Calculated properties

- Gd/Nb-codoped ZrO<sub>2</sub> in the antipolar Pbca phase, 3.12 cation% Gd and 3.12 cation% Nb, σ = 0, single SQS configuration, Zr<sub>30</sub>GdNbO<sub>64</sub>: HSE06 on r2SCAN+rVV10 geometries (remark: not checked against measurements) energy relative to the polar Pca21 phase -7.1 meV per formula unit
- SiCl<sub>2</sub>F<sub>2</sub>/CoSi(100) with mixed Co/Si termination: detailed balance with unit sticking on rev-vdW-DF2 (remark: this method missed its lab check on binding energies; an adsorbed state has a lower form, perhaps behind a barrier) log10 of the desorption rate constant in s⁻¹ (200 °C) 11.6, log10 of the desorption rate constant in s⁻¹ (300 °C) 12.3, log10 of the desorption rate constant in s⁻¹ (400 °C) 12.8
- Cl-terminated Si(001)-(2×1) under −1.5% in-plane strain, reaction SiCl2(g) + Cl* → SiCl3* (insertion in a surface bond) at a surface Si atom, 2.29 nm² supercell: transition-state theory on ωB97M-V//r2SCAN+rVV10 (remark: not checked against measurements) log10 of the rate constant of crossing the barrier in s⁻¹ (from the adsorbed state, 800 °C) 8.7
- Rh 2-atom cluster supported on TiN(111) with a complete NH layer occupying the next layer of N sites, lowest-energy structure found, unreacted with the surface: PBEsol (remark: the same calculation in r2SCAN+rVV10 missed its lab check; rests on an intact structure that is metastable against reacting with the surface; an idealized termination; the flat form isn't level) binding energy per atom against isolated adatoms (positive if bound) -0.10 eV, energy to detach one atom as an isolated adatom -0.20 eV, energy per atom relative to the bulk metal 3.14 eV, binding energy per atom against free atoms (positive if bound) 3.54 eV
- hydroxylated α-cristobalite SiO<sub>2</sub>(101) (single silanols, 4.9 OH/nm²), band of the O-H stretch of weakly hydrogen-bonded OH bonded to Si (one mode per cell) at the reacting site after the step O-H* + GaMe3 → O-GaMe2* + CH4, 1.6 nm² surface cell: r2SCAN+rVV10 (remark: such values missed their lab check in r2SCAN+rVV10; the product may have lower forms; rough for a hydrogen-bonded group) anharmonic wavenumber (Morse estimate) 3430 cm-1
- Hf<sub>2</sub>Si<sub>2</sub>O<sub>5</sub>N<sub>2</sub> glass, reaction Hf-O + H2O → Hf-OH + H-O of one molecule with one Hf-O bond, cleavage of one typical 2.36 Å bond between the attacked Hf (bonded to 6 O, 1 N) and O (bonded to 3 Hf, at 91° and 124° to the cleaved bond): r2SCAN on r2SCAN+rVV10 geometries (remark: not checked against measurements; a learned potential made the glass; the search is unsure in glasses with a metal) energy of the molecule beside the bond before it reacts (relative to the free gas and the empty glass) -0.07 eV
- amorphous phase of In-Ga-Zn-O with 5:1:3 cation stoichiometry, In atom (bonded to 6 O at 2.13 to 2.38 Å), undefected host, quenched structure no. 1: r2SCAN with semicore states (remark: such values missed their lab check, which had only other elements; a learned potential made the glass) quadrupole coupling C_Q of ¹¹⁵In 204 MHz
- clean W(110) surface, inhibitor layer of N,N-dimethylaniline (bound by PhNMe2 → C8H10N* + ½ H2), surface cell area 1.48 nm²: RPBE//r2SCAN+rVV10 (remark: r2SCAN+rVV10 missed its lab check on layers' densities and losses) saturation coverage (until sites run out or further molecules gain over 2.0 eV less than the first) 2.0 molecules per nm²
- gaseous IrHCl3, name: trichlorohydridoiridium: PBE0-D3(BJ)//ωB97X-D3(BJ) (remark: not checked against measurements) vertical ionization energy 9.43 eV, adiabatic ionization energy 9.10 eV, vertical electron affinity 3.01 eV, adiabatic electron affinity 3.32 eV, anion vertical detachment energy 3.57 eV
- gas-phase reaction Si(vinyl)(OMe)3 → Si(OMe)3 + vinyl: a collision-limit estimate on PBE0-D3(BJ) (remark: not checked against measurements) log10 of an upper bound on the high-pressure rate constant in s⁻¹ (200 °C) -26.9, log10 of an upper bound on the high-pressure rate constant in s⁻¹ (300 °C) -18.8, log10 of an upper bound on the high-pressure rate constant in s⁻¹ (400 °C) -13.2
- Si–Si oxidation reaction between the HO<sub>2</sub>⁻ anion and the SiH<sub>2</sub>(OH)–SiF<sub>3</sub> molecular cluster model of silicon in water, extra explicit H2O: 3, etchant: 1 mol/L, reaction type: multistep oxidation: ωB97M-V/SMD//B3LYP-D4 (remark: this method missed its lab check; the change with temperature is unreliable) Gibbs energy barrier at 80 °C (largest rise from the reactants or any minimum reached first) 38.3 kJ/mol, log10 of the Eyring rate per bond in s⁻¹ (80 °C, 1 mol/L of etchant) 7.2
- corundum-type Ga<sub>2</sub>O<sub>3</sub>, Ti on the Ga site, q = +1, w/o free-carrier scattering, directional avg.: r2SCAN + T-matrix and Boltzmann transport (remark: this method missed its lab check on dopants that give free carriers; the defect's scattering is probably a little low) lattice thermal conductivity at 300 K (1e17 defects/cm³) 16.3 W/(m K), lattice thermal conductivity at 300 K (1e18 defects/cm³) 16.3 W/(m K), lattice thermal conductivity at 300 K (1e19 defects/cm³) 16.3 W/(m K), lattice thermal conductivity at 300 K (1e20 defects/cm³) 15.8 W/(m K), lattice thermal conductivity at 300 K (1e21 defects/cm³) 12.9 W/(m K)